{"compound": "NO adsorbed on hydroxylated monoclinic HfO2(001), with 7.6 bridging OH per nm²", "system": "coverage 0.95 per nm², intact", "method": "r2SCAN+rVV10 in VASP", "remark": "not checked against measurements", "adsorbate binding energy Eb (more negative = stronger binding) [eV]": -0.52}
{"compound": "H-terminated Ge(100)-(2×1) (one H per dimer atom)", "system": "recoil ejection of Ge from the surface, kick along the outward normal to Ge, 4 Ge-Ge bonds to the surface, 2.72 Å below the highest atom, 1.28 nm² cell at 0 K", "method": "RPBE on r2SCAN geometries", "remark": "the same calculation in r2SCAN missed its lab check on differences between elements' cohesive energies", "ΔE for removal of neutral Ge to infinity (all atoms frozen) [eV]": 6.47}
{"compound": "aqueous-phase hydrolysis of the Al-N linkage by water in the Al(OH)2(H2O)-NHAl(OH)2(H2O) cluster representing AlN", "system": "hydrolysis in pure H₂O, 3 explicit waters in addition to the reactants", "method": "DLPNO-CCSD(T)/CBS//B3LYP-D4 plus ωB97M-V/SMD solvation", "remark": "this method missed its lab check; includes the metal's uptake of water; the metal may hold too few waters; forms with a further bridge, which can be much lower, were left out", "ΔGPC relative to isolated reactants (T = 25 °C) [kJ/mol]": -50.3}
{"compound": "an O vacancy near the interface of SiO2 on the polar faces of Al0.25Ga0.75N", "system": "1.4 Å into the amorphous SiO2 from interface 1, the metal face, (0001), of Al0.25Ga0.75N against SiO2, total charge +1, reaction: H in the O vacancy → the vacancy + H on a nearby anion", "method": "HISS", "remark": "one path at one site in one model; the products have a lower arrangement; not checked against measurements", "reverse reaction barrier [eV]": 1.96, "reaction energy ΔEr (EFS − EIS) [eV]": 1.34}